Computed values

LDA predicts that PbBeZn2S4 [P3m1, #156] (remark: doubtful: the gap is so narrow that the bands may be inverted) has a hole mass (harmonic mean over directions) of 0.519 m_e.
r2SCAN+D3(BJ) predicts that C5H5FAtN [P21/m] (remark: doubtful) has a mean electron mass of 2.06 electron masses.
MACE-MPA-0 (machine-learned potential) predicts that PtSc2SnO6 [R3, #146] (remark: without LO-TO splitting) has a top optical phonon of 581 cm⁻¹.
GGA-PBEsol gives NiAgCu2 [P2/m, #10] (+1% (100) biaxial strain) a volume of 12.6 Å³ per atom.